Cs4Au2AsSb (Amm2), neutral Au-on-Sb antisite, 32-atom cell, from the pure elements by r2SCAN => formation enthalpy 1.98 eV
orthorhombic Ca$_{3}$InNSb$_{2}$ (Immm), substitutional Ge on the Sb site, 1 in 10 by HSE06 => density of states within about 0.4 eV of the Fermi energy 0.214 states/eV per atom
orthorhombic V$_{2}$Rh$_{3}$ (Immm), (110) slab, 4.3 Å film by HSE06 (remark: doubtful: it includes the strain energy of another functional's geometry) => E$_{surf}$ 2.14 J m-2
orthorhombic ordered SnTe$_{0.75}$S$_{0.25}$ (Cmc2$_{1}$) by rev-vdW-DF2 => hole conductivity effective mass (directional harmonic mean) 0.263 m0, ΔE$_{mix}$ vs. Pnma SnS and Pnma SnTe 21.32 meV per atom
tetragonal ordered Ta$_{0.2}$Nb$_{0.8}$Ru (P4/m), (110) slab, 10.1 Å film by PBEsol => E$_{surf}$ 2.69 J m-2
tetragonal copper(I) oxide (P4$_{3}$2$_{1}$2), (101) slab, 10.5 Å film by r2SCAN+D3(BJ)-ATM (remark: doubtful: the cells may differ in a second way, such as a distortion that only some of them made, so their differences needn't come from the stated change) => ionization potential 5.02 eV [measured: Cu2O (Pn-3m): ionisation energy 5.15 eV (photoemission threshold)]
rhombohedral ReAgF$_{6}$ (R-3), neutral native Ag interstitial, 32-atom cell by PBEsol => largest displacement of a host atom 0.274 Å
rhodium metal, Si substitutional, 1 in 27 by LDA (remark: doubtful: it includes the strain energy of another functional's geometry) => substitution energy -1.47 eV
tetragonal ZrTiPt$_{2}$Pd$_{4}$ (P4/mmm) by r2SCAN+SOC => volume per atom 15.5 A^3/atom
hexagonal VMo$_{2}$NbSe$_{8}$ (P-6m2), substitutional As on the Se site (site 4 of 4), 1 in 24 by r2SCAN+D3(BJ) => a 3.358 Å, c 25.46 Å, average of the 3 shortest interatomic distances from the doping site 2.564 Å, per-atom volume change ΔV/V$_{0}$ -0.302 %
MgSc4Ag, (101) film, about 13 Å thick, with Y for the outermost Sc by EV93 => workfunction 2.66 eV
CuInS2 (Pnma), (100) surface, 6.4 Å film by SOGGA => electron affinity (EA) 4.41 eV [measured: CuInS2 (chalcopyrite, I-42d): electron affinity 4.04 eV]